a mean-field microkinetic model on rev-vdW-DF2 (worse than guessing on published processes) predicts that thermal ALD of TiSi2 on Si-terminated C54-TiSi2(111) from Ti(CH3)2Cp2, then Si2Cl6, then H2 (doses: 10 Pa for 2 s then 100 Pa for 10 s then 100 Pa for 10 s, with 5 s purges) (remark: this model missed its lab check; the model has no sink for the precursor's carbon, so any that stays limits growth; saturation is unsure, as dense layers rebuild the surface; no growth of TiSi2, with solid TiC favoured; that may be false, as this functional puts deposition too far uphill) has a net Si growth per cycle (100 °C) of 0.00 atoms/nm² and a net Ti growth per cycle (100 °C) of 0.00 atoms/nm². a mean-field microkinetic model on rev-vdW-DF2 (worse than guessing on published processes) gives TaSi2 thermal ALD (substrate: Si-terminated TaSi2(10-12), pulse 1: Ta(N(CH3)2)5, pulse 2: SiHCl3, pulse 3: H2) (doses: 10 Pa for 2 s then 100 Pa for 10 s then 100 Pa for 10 s, with 5 s purges) (remark: this model missed its lab check; the model has no sink for the precursor's carbon, so any that stays limits growth; saturation is unsure, as dense layers rebuild the surface; no growth of TaSi2, with solid TaC favoured; that may be false, as this functional puts deposition too far uphill; not yet steady) a net Si growth per cycle (100 °C) of -0.015 atoms/nm², a net Ta growth per cycle (100 °C) of 0.00 atoms/nm², a net Si growth per cycle (200 °C) of -0.086 atoms/nm² and a net Ta growth per cycle (200 °C) of 0.00 atoms/nm². a mean-field microkinetic model on rev-vdW-DF2 (worse than guessing on published processes) predicts that thermally activated (plasma-free) ALD of WSi2 on tetragonal WSi2(112) with Si termination, exposures in the order W(CH3)6, SiCl4, H2 (doses: 10 Pa for 2 s then 100 Pa for 10 s then 100 Pa for 10 s, with 5 s purges) (remark: this model missed its lab check; growth from the precursor alone may be false; the model has no sink for the precursor's carbon, so any that stays limits growth; saturation is unsure, as dense layers rebuild the surface; no growth of WSi2, with solid C favoured; that may be false, as this functional puts deposition too far uphill) has a net Si growth per cycle (100 °C) of 0.00 atoms/nm², a net W growth per cycle (100 °C) of 0.00 atoms/nm², a net Si growth per cycle (200 °C) of 0.00 atoms/nm² and a net W growth per cycle (200 °C) of 0.00 atoms/nm².